{"formula": "otherwise hydrogen-terminated Ge(001) 2x1 surface", "case": "reaction CH2CH(CH3)2* → H* + CH2C(CH3)2(g) (β-hydride elimination; the group's β H atom goes to the Ge atom that bore the alkyl) at the two atoms of one dimer (Ge-CH2CH(CH3)2 and Ge-H), 2.56 nm² supercell", "xc": "r2SCAN+rVV10", "remark": "not checked against measurements", "E_a [eV]": 2.95, "reverse barrier from the adsorbed products [eV]": 1.79}